2% biaxially tensile-strained free-standing ML 2H-WSe<sub>2</sub> containing one Mo_W defect by HSE06 hybrid DFT (remark: a lower bound, as the guest's own compounds aren't counted; not checked against measurements) → neutral defect formation energy (W-rich, Mo from bcc Mo) -0.38 eV, neutral defect formation energy (Se-rich, Mo from bcc Mo) -2.29 eV
O on B's site beside O on N's site in free-standing monolayer h-BN by r²SCAN+rVV10 (remark: the same atoms are lower as another defect; depends on the cell's size; not checked against measurements) → formation energy when neutral (from O2 gas, α-B and N2 gas) 3.27 eV